SiH3I adsorbed on Co/Si-terminated CoSi2(110) was studied in rev-vdW-DF2 (remark: this method missed its lab check on binding energies), where its harmonic-oscillator adsorption free energy at 10 Pa, 200 °C equals -0.21 eV, its harmonic-oscillator adsorption free energy at 10 Pa, 300 °C equals 0.05 eV and its harmonic-oscillator adsorption free energy at 10 Pa, 400 °C equals 0.30 eV.